Computed values

PBEsol predicts that Sn3ZrS4Se4 (space group P3m1) has a calculated band gap of 0.2 eV.
r²SCAN gives ZnHgTe2 (space group P3m1) a calculated band gap of 0.2 eV.
WC predicts that Zn3Tl2N2Te (space group P6/mmm) has a calculated band gap of 0.0 eV.
PBE gives Ga3PAs2 (space group Imm2) a calculated band gap of 0.5 eV.
r²SCAN gives Zn2SSe (space group P3m1) (biaxially strained by +3% in the (0001) plane, cell otherwise fixed) a calculated band gap of 1.9 eV.
HSE06@PBE gives CdZnTe2 (space group P-4m2) (-0.5% uniaxial strain along [100]) a calculated band gap of 1.7 eV.
PBE0 predicts that ZnCdSi2O6 (space group R3) (ε_[1-100] = +3%, uniaxial) has a calculated band gap of 5.5 eV.
HSE06@PBE gives ZrSrO3 (space group Cmcm) a calculated band gap of 5.5 eV.
PBE+D3(BJ) gives GaAuO2 (space group P3m1) (cell parameters taken from AuAlO2) a calculated band gap of 0.0 eV.
PBE gives cubic CsO4Cl (under biaxial strain of +2.4% in the (111) plane) a calculated band gap of 5.3 eV.
PBE+D3 predicts that MgZnGe2O6 (space group R3) (at 6 GPa) has a calculated band gap of 3.2 eV.
vdW-DF-cx predicts that Sn4Ni3Au (space group Pmma) has a calculated band gap of 0.0 eV.
PBEsol gives WZrN2 (space group R-3m) a calculated band gap of 0.0 eV.
HSE06@PBE predicts that YAlO3 (space group P3m1) has a calculated band gap of 4.6 eV.
PBEsol+SOC gives a sheet of SnSSe (+2.4% uniaxial strain along a shortest lattice vector) a calculated band gap of 0.7 eV.
GW (G0W0@PBE) predicts that MoWO6 (space group Amm2) (under +1.2% shear between [100] and [010]) has a calculated band gap of 2.3 eV.